Calculated properties

Crystal, Symmetry, Case, Method, Remark, Result
CH3CH2CHCH2* on Rh(100), -, -, optB88-vdW//rev-vdW-DF2, the same calculation in rev-vdW-DF2 missed its lab check on binding energies, "G_ads (harmonic), 10 Pa, 200 °C -0.27 eV; G_ads (harmonic), 10 Pa, 300 °C 0.00 eV; G_ads (harmonic), 10 Pa, 400 °C 0.26 eV"
corundum (alumina), -, "Mn dopant on an Al site, charge +1, spin 3/2, about C3 symmetry, nucleus: Al with 6 O at 1.85 to 1.96 Å, 3.28 Å from the atom with the most spin, mean of 3 alike", DD-PBE0 on HSE06 geometries, "the sign means little, as η is near 1", e²qQ/h of ²⁷Al -1.84 MHz
"W/o-HfO2/W stack in short circuit ((001)-oriented Pca2_1 film, (110)-oriented metal)", -, "8 cation planes thick, bcc W strained to fit the film, abrupt single-domain model, polarization counted from cubic fluorite, with 1/2 N added for each outermost cation at its top interface, polarized toward the top interface, planes counted from the interface that the polarization points away from", r2SCAN+rVV10, not checked against measurements, out-of-plane polar shift between the cation and anion sublattices at cation layer 2 0.28 Å; out-of-plane polar shift between the cation and anion sublattices at cation layer 3 0.29 Å; out-of-plane polar shift between the cation and anion sublattices at cation layer 4 0.29 Å; out-of-plane polar shift between the cation and anion sublattices at cation layer 5 0.30 Å; out-of-plane polar shift between the cation and anion sublattices at cation layer 6 0.30 Å; out-of-plane polar shift between the cation and anion sublattices at cation layer 7 0.30 Å
2H-MoTe2, P63/mmc, Ba on Mo's site, r2SCAN+rVV10 with HSE06 band edges, a charge may not be stable; a further charge may be stable, max. stable charge state q 1 e
"decomposition of SiH3Cl* to SiH3* + Cl* on Ru/Si-terminated RuSi(110) in the CsCl structure type, preloaded with 12.3 F/nm²", -, supercell area of 0.97 nm², harmonic transition-state theory on RPBE//rev-vdW-DF2, "the surface itself rearranges; the layer rearranges into a lower form than its reference; an adsorbed state may be short-lived; it may split as it lands; the layer has a lower arrangement that the search missed; the barrier may be far too high, as the path may not begin at the reactant's lowest pose; counts from the reactant's rearranged layer; the top may be too high, as its layer is in a higher form than the reactant's; may include a further rebuilding of the surface; only an estimate, as no saddle converged; the reactant is unbound in this method, so this means little", log10 of the rate constant of the forward reaction in s⁻¹ at 200 °C -12.4; log10 of the rate constant of the forward reaction in s⁻¹ at 300 °C -8.3; log10 of the rate constant of the forward reaction in s⁻¹ at 400 °C -5.4
adsorbate-free Ir (111) facet, -, "N atom (bonded to H and 2 C, and to Ir of the surface) of intact adsorbed HNEt2, adsorbed at an areal density of 0.98/nm²", RPBE ΔSCF on r2SCAN+rVV10 geometries, not checked against measurements, "core-level N 1s binding-energy shift (relative to N bonded to H and 2 C in gaseous HNEt2, after adding the adsorbate-free surface's work function) 0.62 eV"
"initially adsorbate-free monoclinic ZrO2(001) (restructured, HF uptake of 0.9 molecules nm⁻²)", -, 1.07 nm² supercell, rev-vdW-DF2//r2SCAN+rVV10, -, "ΔV_vac relative to the unmodified surface, referenced to the bulk-like potential in the slab interior -0.39 eV"
non-crystalline In–Ga–Zn oxide with [In]:[Ga]:[Zn] = 1:1:4, -, "In atom (bonded to 5 O; to 6 O without the defect; 3.86 Å from the defect) at an O vacancy holding one H (charge -1; as H on metal; the missing O was bonded to 1 In and 2 Zn; nearest metals Zn at 1.6 Å, Zn at 1.8 Å, In at 1.8 Å, Zn at 2.8 Å and In at 2.9 Å)", LAK on r2SCAN geometries, "such values missed their lab check, which had only other elements; a learned potential made the glass; metals trap two of the electrons, and in HSE06 such forms are almost never as stable as charge +1", QCC C_Q for In-115 166 MHz
diamond (carbon), -, "Re at a substitutional site, charge 0, spin 1/2, about D2d symmetry, nucleus: C with 4 C at 1.53 to 1.55 Å, 4.39 Å from the atom with the most spin, mean of 4 alike", PBEsol on HSE06 geometries, -, A_iso(¹³C) 1.90 MHz; axial component b of the carbon-13 hyperfine tensor (A∥ = a + 2b) 0.24 MHz; net spin within the atom's Voronoi cell 0.001 electrons
magnesium oxide, -, "pair made of a Ti dopant on a Mg site and a Na dopant on a Mg site, charge -1, spin 1, about C2v symmetry, nucleus: O with 5 Mg at 2.07 to 2.13 Å and 1 Ti at 2.17 Å, 2.17 Å from the atom with the most spin, mean of 2 alike", hybrid DFT (HSE06), -, ¹⁷O isotropic hyperfine coupling constant 1.25 MHz; anisotropic ¹⁷O hyperfine coupling constant b (A∥ = a + 2b) -1.75 MHz; net spin within the atom's Voronoi cell 0.031 electrons; PAW-sphere p spin population of the atom 0.004 electrons
ordered Hf0.5Zr0.5O2, Pc, "Al dopant on a Zr site, total magnetic moment 2 μB for q = +1 and 1 μB for q = 0", HISS, the same atoms are lower as another defect; the host itself traps this carrier about as well; this method missed its lab check, (+/0) CTL above the VBM 1.06 eV; (+/0) CTL below the CBM 5.43 eV
gas-phase protolysis MoH2Cp2 + (CH3)3CNH2 → MoH((CH3)3CNH)Cp2 + H2, -, -, ωB97M-V//ωB97X-D3(BJ), this method missed its lab check on activation energies, ΔH‡(298 K) relative to separated reactants on the singlet surface 275.3 kJ mol⁻¹
the gas-phase abstraction Al(N(CH3)2)3 + NH2 → Al(CH3NCH2)(N(CH3)2)2 + NH3, -, -, r2SCAN-D4//ωB97X-D3(BJ), -, H(products) − H(reactants) at 298 K -69.5 kJ mol⁻¹
anatase TiO2, I41/amd, "Mn on Ti's site, charge -1, spin 2, about D2d symmetry, nucleus: Ti with 6 O at 1.92 to 2.02 Å, 3.02 Å from the atom with the most spin, mean of 4 alike", PBEsol on HSE06 geometries, not checked against measurements, ⁴⁷Ti quadrupolar coupling constant -2.95 MHz
titanium, P6_3/mmc, "free-standing 1.16 nm diameter [2-1-10] nanowire, 18 atoms per unit cell, T = 300 K, transport along the wire axis, projected onto atomic spheres", DFT (r2SCAN), "partly reconstructed from the ideal cut; a lower magnetic state may have been missed; magnetic here, unlike the bulk, perhaps spuriously", proportion of the total ballistic conductance G_bal on atoms with reduced coordination 71.0 %
gallium arsenide, -, "pair made of a vacancy on the As sublattice and an O dopant on an As site, total spin moment of 1 μB in the +1 charge state and 0 μB in the 0 charge state, with a metastable structure in the +1 charge state", r2SCAN + one-dimensional multiphonon theory with HSE06 coupling, "one charge is never the lowest (negative U); one vibration describes it poorly; from an extrapolated curve; such values missed their lab check badly, and real capture can be far faster", "direct nonradiative multiphonon hole capture cross section at T = 300 K, initial charge state 0 1.3e-15 cm²"
"1L Ga2Se2Te (α-In2Se3 prototype, bottom→top Se-Ga-Te-Ga-Se)", -, "sixfold-coordinated metals with the central anion layer centred (AbCaB stacking), FE lattice constants", DFT (r2SCAN), "not checked against measurements; rough, as the gap is nearly or fully closed; the gap closes away from the polar form, so it's sensitive to the k-mesh; the polar form is unstable", energy measured from that of the polar configuration 248.02 meV per 5-atom cell
transition state of the gas-phase ligand exchange Ni(acac)2 + Al(CH3)2Cl → Ni(acac)Cl + Al(acac)(CH3)2, -, "triplet path, step 2 of 2; acac: acetylacetonate", ωB97X-D3(BJ), -, Al–O distance (bond formed in the reaction) 1.89 Å; aluminum-oxygen bond order from Mayer analysis for the bond that the reaction forms 0.52
adsorbed Ti(CH3)Cl3 on the silicon-terminated (111) surface of C54-phase TiSi2 already bearing 10.3 chlorine adatoms per square nanometer, -, supercell area of 1.36 nm², optB88-vdW//rev-vdW-DF2, the same calculation in rev-vdW-DF2 missed its lab check on clean surfaces; the surface itself rearranges; the layer rearranges into a lower form than its reference; it may split as it lands; the layer has a lower arrangement that the search missed; may include a further rebuilding of the surface, "surface binding energy of the adsorbate, Eb (negative if bound) -0.58 eV"
Pt(111)/wz-Al0.67Sc0.33N(0001)/Pt(111) heterostructure under short-circuit conditions, -, "8 cation planes thick, ordered alloy with zigzag chains of the rarer cation, fcc Pt strained to fit the film, single domain, with 1/3 F added for each outermost cation at its top interface, polarized toward the top interface", spin-polarized r2SCAN+rVV10 on geometries relaxed without spin, not checked against measurements; includes any change in the interface's reconstruction, "energy change from the stoichiometric interface (relative to F2 at 0 K, uncorrected) -2.74 eV per F added"
"Ni(acac)2 + O → Ni(acac) + CH3C(O)2CHC(CH3)O, all adsorbed on Ni(111)", -, acac: acetylacetonate, r2SCAN+rVV10//rev-vdW-DF2, the same calculation in rev-vdW-DF2 missed its lab check; its magnetic state may differ from rev-vdW-DF2's, Ea relative to separately adsorbed reactants 1.40 eV
silicon, -, "pair made of C at an interstitial site and Zn at a substitutional site, total spin moment of 0 μB in the 0 charge state and 1 μB in the -1 charge state, with a metastable structure in the 0 charge state", hybrid DFT (HSE06), the same atoms are lower as another defect; such values missed their lab check, "PL FWHM (0 K, electron capture, initial charge 0) 0.10 eV; emission linewidth at 0 K for hole capture by the -1 charge state 0.10 eV"
O interstitial near the amorphous Al2O3/amorphous InGaZnO4 interface, -, "1.5 Å into the amorphous InGaZnO4 from interface 2, bonded to 1 In + 2 O at charge +2, bonded to 1 Al + 1 Ga + 1 In + 1 Zn at charge -2", hybrid DFT (HSE06), one site in one model; its depth differs with its charge; this method missed its lab check, effective U for charge state 0 0.39 eV
"a-Si2N2O slab carrying 1.7 NH2, 3.4 OH and 3.4 NH per nm² of surface", -, "etch step (*O)SiF3 + HF(g) → *OH + SiF4(g) (HF breaking the last Si-O back bond, with a neighbouring group of the surface as the proton's relay; once the site has reacted with 2 HF; the site also has a dative bond to *NH2), at the Si (initially F 1.64/1.64/1.67 Å, N 1.74 Å, O 1.77 Å) where the 1.77 Å bond breaks, 1.18 nm² cell area", RPBE//r2SCAN+rVV10, "r2SCAN+rVV10 missed its lab check on barriers; a higher saddle may lie on the way; its edge-sharing tetrahedra may be unusually reactive; one patch of a glass that a learned potential made; one site of one small amorphous model; other bonds change too; the reference surface relaxed to a lower form; the surface is metastable, as it has a lower form", Ea (from the adsorbed state) 1.36 eV; saddle-point energy relative to the separated-reactant asymptote 1.07 eV; E(TS) − E(adsorbed products) 1.93 eV